Calculated properties

r2SCAN+rVV10 gives one CH4 molecule in amorphous GeSe2 (at one cell's bottleneck, centred 2.25 Å from the nearest atom of the undisturbed glass, closest contact H to Se 2.77 Å, at the transition state) (remark: a learned potential made the glass) a 7th highest harmonic vibrational wavenumber of the guest in the rigid glass of 1320 cm^-1, a 8th highest harmonic vibrational wavenumber of the guest in the rigid glass of 1290 cm^-1, a 9th highest harmonic vibrational wavenumber of the guest in the rigid glass of 1290 cm^-1, a 10th highest harmonic vibrational wavenumber of the guest in the rigid glass of 270 cm^-1, a 11th highest harmonic vibrational wavenumber of the guest in the rigid glass of 260 cm^-1 and a 12th highest harmonic vibrational wavenumber of the guest in the rigid glass of 220 cm^-1.
r2SCAN+rVV10 gives one triplet O2 molecule in amorphous MgSiO3 (at one cell's bottleneck, in a ring of 4 Mg, 2 Si and 6 O atoms, centred 1.98 Å from the nearest atom of the undisturbed glass, closest contact O to Mg 2.11 Å, at the transition state) (remark: a learned potential made the glass; bonds of the glass change; the search can miss sites where the gas takes an electron or reacts; counted from a lower form of the glass; the gas is partly an ion, which semilocal DFT favours) a highest harmonic normal-mode frequency of the gas species with the glass network fixed of 1380 cm^-1, a 2nd highest harmonic vibrational wavenumber of the guest in the rigid glass of 360 cm^-1, a 3rd highest harmonic frequency of the guest (host atoms fixed) of 330 cm^-1, a 4th highest harmonic vibrational wavenumber of the guest in the rigid glass of 260 cm^-1 and a 5th highest harmonic vibrational wavenumber of the guest in the rigid glass of 220 cm^-1.